| formula | symmetry | system | theory | remark | result |
|---|---|---|---|---|---|
| the reaction HI* + O* → OH* + I* on Cu(111) | - | - | r2SCAN+rVV10//rev-vdW-DF2 | the same calculation in rev-vdW-DF2 missed its lab check; probably too high; no saddle, as the path falls straight to the products; the top lies below the separated reactants or products | energy of the highest point on the proposed path relative to the reactants adsorbed separately -0.13 eV |
| monoclinic hafnium oxide | - | Sr-N pair (SrHf–NO), charge +2, spin 1/2, on the O site with 3 Hf at a mean 2.08 Å, about C1 symmetry, nucleus: Hf with 7 O at 2.05 to 2.25 Å and 1 N at 2.91 Å, 2.91 Å from the atom with the most spin | HSE06 | the isotropic part lacks core polarization | hafnium-177 hyperfine interaction tensor eigenvalue closest to zero 18.7 MHz; ¹⁷⁷Hf A-tensor eigenvalue of intermediate magnitude 18.9 MHz; largest-magnitude principal value of the ¹⁷⁷Hf hyperfine tensor 23.4 MHz |
| amorphous In-Ga-Zn oxide (In:Ga:Zn = 4:1:1) | - | In atom (with a share of the trapped electrons; neighbours O at 2.06, 2.10, 2.15 and 2.35 Å; nearest metal In at 2.97 Å; 1.94 Å from the defect) at an O vacancy (charge 0; the missing O was bonded to 4 In; nearest metals In at 1.6 Å, In at 1.9 Å, In at 2.0 Å, In at 2.7 Å and In at 3.6 Å) | LAK ΔSCF on r2SCAN geometries | not checked against measurements; a learned potential made the glass | In 3d core-level shift (CLS) from the mean In binding energy in the pristine film 0.19 eV |
| gaseous MoMeF | - | name: fluoro(methyl)molybdenum | G0W0@ωB97X-D3(BJ)//ωB97X-D3(BJ) | not checked against measurements | negative of the energy of occupied level 1 relative to vacuum, counted from the highest, degenerate levels grouped 8.3 eV; negative of the energy of occupied level 2 relative to vacuum, counted from the highest, degenerate levels grouped 8.5 eV; negative of the energy of occupied level 3 relative to vacuum, counted from the highest, degenerate levels grouped 9.1 eV; negative of the energy of occupied level 4 relative to vacuum, counted from the highest, degenerate levels grouped 10.3 eV; negative of the energy of occupied level 5 relative to vacuum, counted from the highest, degenerate levels grouped 10.7 eV; negative of the energy of occupied level 6 relative to vacuum, counted from the highest, degenerate levels grouped 13.6 eV |
| antipolar orthorhombic (Pbca) ZrO2 with Y on 6.25% of the cation sites and Mo on 3.12% of the cation sites | - | stress-free, one quasi-random Zr29Y2MoO64 cell | PBEsol | not checked against measurements | total energy difference with respect to the polar Pca2_1 polymorph -10.7 meV per formula unit |
| elementary step AlH2I* → AlHI* + H* on D0₂₃-type ZrAl3(110) with Al termination | - | - | harmonic transition-state theory on r2SCAN+rVV10//rev-vdW-DF2 | the same calculation in rev-vdW-DF2 missed its lab check on barriers | log10 of the forward rate constant in s⁻¹ at 200 °C 9.3; log10 of the forward rate constant in s⁻¹ at 300 °C 10.0; log10 of the forward rate constant in s⁻¹ at 400 °C 10.6; log10 of the backward rate constant in site⁻¹ s⁻¹ at 300 °C and unit coverages 11.6; base-10 logarithm of the reactive sticking coefficient at 300 °C 0.0 |
| surface formed by adsorbing HBr on bare MgO(100) at an areal density of 2.8 nm⁻² | - | removal of one surface atom as MgBr2(g), cell area 1.41 nm² | RPBE//r2SCAN+rVV10 | not checked against measurements; a rebuilt layer, which a real surface needn't reach; an upper bound | energy required for removal at the least strongly held site found, any ligands being taken from the surface 1.28 eV |
| Bi-doped 4H-SiC (P6₃mc, 0.781% of C sites substituted, 3.8×10²⁰ cm⁻³) | - | periodic neutral impurity centers of 3m symmetry, hexagonal site with a first shell of 4 Si, pristine r2SCAN lattice vectors, non-SOC calculation | LAK on r2SCAN geometries | not checked against measurements; another form is close in energy, and other methods may prefer it; its carriers are neither clearly free nor bound | VBM energy of the doped crystal relative to the pristine VBM, after alignment at the host cores -0.080 eV; retained spectral weight at the valence band maximum (VBM) 83 %; proportion of the VBM wavefunction residing on Bi 0.9 %; valence-band-edge spin splitting ΔE_v (minority − majority) 0.001 eV |
| amorphous mixed oxide of indium, gallium and zinc in the atomic proportions 1:3:6 | - | O atom (neighbours Zn at 2.04 Å (which has 5 O), Zn at 2.07 Å (4 O), In at 2.08 Å (5 O), Zn at 2.15 Å (4 O); 2.41 Å from the defect) at an O vacancy (charge +2; the missing O was bonded to 1 In and 3 Zn; nearest metals Zn at 2.2 Å, Zn at 2.2 Å, Zn at 2.3 Å, In at 2.4 Å and Zn at 3.0 Å) | LAK ΔSCF on r2SCAN geometries | not checked against measurements; a learned potential made the glass; includes a lasting rearrangement of the glass; without the cell's charged background, about 0.2 eV higher per unit of positive charge | O 1s core-level shift (CLS) from the mean O binding energy in the pristine film 0.03 eV |
| a bilayer of GaSe-type Ga2SSe (S-Ga-Ga-Se from the bottom) on PtSe2 in AbC AccA stacking | - | sites lettered from the bottom, anions in capitals, strained to a common lattice | optB86b-vdW | not checked against measurements | valence band edge E_v relative to the vacuum above the top surface -5.314 eV; conduction band edge with respect to the vacuum level above the slab -4.056 eV |
| a-Al2O3/a-In3GaZn2O8 stack | - | O vacancy with added 2 H (charge +4; 2.3 Å into the amorphous In3GaZn2O8 from the interface; nearest its centre are In at 1.6 Å, O at 2.1 Å and O at 2.1 Å) in a stack | PBEsol on HSE06 geometries | atoms' shifts narrowly missed their lab check; one small model of the interface; includes a wider rearrangement of the stack; an unsure alignment; the passivant doesn't stay bonded at the defect; the defect has rebonded away from its first site | defect-induced O 1s BE shift without final-state effects (one atom 2.9 Å from the defect center, maximum signed value of the 3 site types there) 0.76 eV; change in initial-state Zn 2p binding energy caused by the defect at one atom 3.0 Å from its centre 0.61 eV; change in initial-state O 1s binding energy caused by the defect at one atom 3.1 Å from its centre 0.24 eV; change in initial-state In 3d binding energy caused by the defect at one atom 3.2 Å from its centre 1.05 eV; change in initial-state O 1s binding energy caused by the defect at one atom 3.3 Å from its centre 1.40 eV; change in initial-state Zn 2p binding energy caused by the defect at one atom 3.4 Å from its centre 0.19 eV |
| O(2×2)/Ru(0001) surface with hcp-site O at 1/4 ML coverage | - | C atom (bonded to 3 C and N; one of 2 alike) of intact adsorbed Mo(NtBu)2(NMe2)2, surface coverage 0.57 nm⁻² | r2SCAN ΔSCF on r2SCAN+rVV10 geometries | its lab check passed, but had no case like this | C 1s binding energy (referenced to the Fermi level, calibrated to one measured line) 285.71 eV |
| gold | No. 225 | Cl interstitial (Cl_i), lowest-energy site, Cl coordinated by 4 Au | r²SCAN | - | partial charge on chlorine from Bader analysis -0.34 e; Bader atomic volume of chlorine 15.3 Å³ |
| clean Al(111) | - | ordered monolayer of the carboxylic acid C7HF5O2 (R-COOH → RCOO* + ½ H2, R = pentafluorophenyl) | rev-vdW-DF2 | this kind of calculation missed its lab check | grafting density σ with minimum energy per molecule (σ = 2.9, 3.63 or 4.15) 4.15 molecules/nm² |
| gallium nitride | - | Pt replacing Ga (PtGa), charge +1, spin 1, about Cs symmetry, nucleus: Ga with 4 N at 1.93 to 1.99 Å, 3.24 Å from the atom with the most spin, mean of 2 alike | DD-PBE0 on HSE06 geometries | the ground state is unsure; the isotropic part lacks core polarization | isotropic hf interaction constant a of ⁶⁹Ga 12.6 MHz; anisotropic part (A∥ − a_iso)/2 of the ⁶⁹Ga hyperfine interaction 2.06 MHz |
| dinickel silicide | No. 62 | S at a vacancy trap on the Ni sublattice, most stable inequivalent Ni site, 8 Ni neighbours around S, a single Si moved off its own site onto an Ni site, including the vacancy formation energy, S supplied by H2S with H2 as by-product, Ni removed to elemental Ni | PBEsol on rescaled r2SCAN geometries | not checked against measurements | dissolution energy neglecting zero-point vibrations 3.15 eV; impurity solution energy after r2SCAN zero-point correction 3.07 eV |
| free-standing ZrO2 slab (parent phase: polar orthorhombic Pca21, orientation: (111), cation layers: 6) | - | P along c, 1 × (+OH⁻ positive face, +H⁺ negative face), 2 Al-for-Zr substitution and 1 V_O per 46 Å² surface cell, dopants in the first cation layer at the P-tail face | LDA on r2SCAN+rVV10 geometries | not checked against measurements; includes a lasting rearrangement of the host | reaction energy for Al doping from corundum with monoclinic ZrO2 as the by-product 0.755 eV per Al |
| a-Ga-Zn-O (cation ratio Ga:Zn = 1:1) | - | O atom (bonded to 1 Ga and 3 Zn; 3.12 Å from the defect) at an O vacancy holding one H (charge +1; as H on metal; the missing O was bonded to 1 Ga and 2 Zn; nearest metals Zn at 1.7 Å, Zn at 2.0 Å, Ga at 2.9 Å, Ga at 3.0 Å and Ga at 3.4 Å) | LAK on r2SCAN geometries | such values missed their lab check; a learned potential made the glass | ¹⁷O NMR quadrupolar coupling parameter C_Q 2.95 MHz |
| amorphous mixed oxide of indium, gallium and zinc in the atomic proportions 1:4:1 | - | O atom (bonded to 1 In and 2 Ga; 2.35 Å from the defect) at interstitial H (charge -1; as a hydroxyl; nearest metals In at 2.4 Å, Ga at 2.5 Å, Ga at 2.7 Å, In at 2.8 Å and In at 2.8 Å) | r²SCAN | such values missed their lab check; a learned potential made the glass; metals trap two of the electrons, and in HSE06 such forms are almost never as stable as charge +1; includes a lasting rearrangement of the glass | ¹⁷O NMR quadrupolar coupling parameter C_Q 4.82 MHz; EFG asymmetry parameter η 0.50 |
| aluminum- and tantalum-codoped HfO2, space group Pbcn (No. 60), cation-site fractions 6.25% Al and 6.25% Ta | - | in-plane cell vectors of the polar phase's (001) plane scaled by -2% biaxial strain, own orientation of lowest energy, one special quasi-random Hf28Al2Ta2O64 cell | r2SCAN+rVV10 | not checked against measurements | total energy difference with respect to the Pca2_1 ferroelectric film -10.5 meV per formula unit |
| interstitial H in amorphous In-Hf-Zn oxide (In:Hf:Zn = 3:1:2) | - | 145-atom sample no. 5 | HSE06 (relaxed in HSE06) | a learned potential made the glass; the activation energy is too high, to judge by measurements on In-Ga-Zn oxides | migration energy for long-range transport measured from the global-minimum site, charge state +1 1.27 eV |
| Ga2O3 in the amorphous phase | - | Ga atom (neighbours O at 1.80, 1.82, 1.85 and 1.92 Å; nearest metal Ga at 2.93 Å; 2.25 Å from the defect) at an O vacancy with one H 2.1 Å away (charge 0; as H on metal; the missing O was bonded to 3 Ga; the metals nearest to the vacant site are Ga at 1.1 Å, Ga at 1.8 Å, Ga at 3.0 Å, Ga at 3.5 Å and Ga at 3.7 Å) | HSE06 on r2SCAN geometries | a learned potential made the glass; this form is never the stable one in HSE06 | integrated s spin density within the atom's PAW sphere -0.001 electrons; on-site p spin magnetisation within the PAW radius -0.001 electrons; spin-up minus spin-down d occupation in the atom's PAW sphere 0.003 electrons |
| a single Mg adatom at a close-packed step of Ir(100) | - | - | r2SCAN+rVV10 | - | energy change for attachment to the step from the lower terrace, relative to the terrace site -0.312 eV |
| reaction Hf(NH3)(Cp)* → Hf(NH2)(Cp)* + H* on Hf/N-terminated HfN(100) | - | - | rev-vdW-DF2 | the barrier may be too low, as DFT didn't follow the whole path | nitrogen-hydrogen distance in the activated complex (bond being broken) 1.22 angstrom; modulus of the imaginary harmonic frequency of the transition structure on a rigid slab 1027 cm⁻¹; q_Bader(ads) at the TS 0.02 e; ZPE(TS) − ZPE(reactant state) -0.15 eV |
| α-cristobalite SiO2(101) with 4.9 single silanols per nm² | - | reaction O-H* + ReF6 → O-ReF5* + HF (first ligand exchange), 1.63 nm² cell | HSE06-D3(BJ)//r2SCAN+rVV10 | not checked against measurements | reactant adsorption energy (negative if bound) -0.36 eV; E(separated products) − E(separated reactants) -0.52 eV; reaction energy at the most stable site found, from separated reactants to separated products -0.59 eV; ΔE_rxn from the separated reactants to the adsorbed products, prior to desorption -0.30 eV; product desorption energy -0.22 eV |
| amorphous mixed oxide of indium, gallium and zinc in the atomic proportions 3:1:1 | - | O atom (neighbours Ga at 1.87 Å (which has 5 O), Zn at 1.91 Å (4 O), In at 2.07 Å (6 O); 2.4 Å from the defect) at an O vacancy holding one H (charge +1; as H on metal; the missing O was bonded to 1 In and 2 Ga; nearest metals Ga at 1.9 Å, Ga at 2.2 Å, In at 2.8 Å, In at 3.4 Å and In at 3.5 Å) | r²SCAN | not checked against measurements; a learned potential made the glass; without the cell's charged background, about 0.2 eV higher per unit of positive charge; with the core hole its sign may differ | initial-state contribution to the O 1s binding energy shift from the average over O atoms in the defect-free film -0.50 eV; initial-state O 1s core-level shift (CLS) from the same atom's binding energy in the pristine structure 0.48 eV |
| polar orthorhombic (Pca21) ZrO2 with Ca on 6.25% of the cation sites and Nb on 12.5% of the cation sites | - | stress-free, one quasi-random Zr26Nb4Ca2O64 cell, lowest unconstrained path found for polarization reversal in 32 formula units | HSE06 on r2SCAN+rVV10 geometries | not checked against measurements | polarization reversal barrier 18.7 meV per formula unit |
| beta-silicon nitride | No. 176 | Si-C pair (SiN–CN), charge +1, spin 1/2, on the N site with 3 Si at a mean 1.73 Å and the N site with 3 Si at a mean 1.73 Å, about C1 symmetry, nucleus: Si with 3 N at 1.71 to 1.72 Å and 1 Si at 2.21 Å, 2.21 Å from the atom with the most spin | HSE06 | this charge is never the stable one; the isotropic part lacks core polarization | Fermi-contact hyperfine coupling a for silicon-29 -20.7 MHz; ²⁹Si anisotropic hyperfine parameter b (with A∥ = a + 2b) -4.98 MHz |
| N_O in amorphous Ga-Zn oxide (Ga:Zn = 5:1) | - | - | HISS | a learned potential made the glass; not checked against measurements, and a related check on crystals missed | intersite standard deviation of the energy change on filling the oxygen vacancy (per ½N2 consumed, vacant site charge 0, filled site charge -1, ε_F at the CBM) 0.45 eV |
| β-PbF2(111) slab | - | ligand transfer F* + SiHCl(CH3)2 → Cl* + SiHF(CH3)2, which hands Cl to a top Pb atom (originally bonded to 7 F), cell area 1.35 nm² | HSE06-D3(BJ)//r2SCAN+rVV10 | r2SCAN+rVV10 missed its lab check on barriers; a more strongly bound state lies off this path | overall energy barrier, desorption included (largest energy rise from any state to any later state) 0.63 eV |
| alpha-alumina | No. 167 | Ir replacing Al (IrAl), charge +3, spin 3/2, about C3 symmetry, nucleus: O with 4 Al at 1.83 to 2.03 Å, 3.48 Å from the atom with the most spin, mean of 3 alike | HSE06 | - | isotropic hyperfine parameter a for ¹⁷O -1.18 MHz; anisotropic ¹⁷O hyperfine coupling constant b (A∥ = a + 2b) -1.03 MHz; ¹⁷O quadrupolar coupling constant C_Q 2.49 MHz; EFG asymmetry parameter η 0.55; site spin magnetisation (Voronoi-cell integration) 0.016 electrons; PAW-sphere s spin population of the atom 0.001 electrons |
| a-In-Ga-O (cation ratio In:Ga = 2:1) | - | In atom (bonded to 5 O and 1 H; to 6 O without the defect; 2.06 Å from the defect) at an O vacancy holding one H (charge +1; as H on metal; the missing O was bonded to 2 In and 1 Ga; nearest metals Ga at 1.9 Å, In at 2.1 Å, In at 2.2 Å, In at 3.4 Å and In at 3.6 Å) | HSE06 on r2SCAN geometries | such values missed their lab check, which had only other elements; a learned potential made the glass | QCC C_Q for In-115 -225 MHz |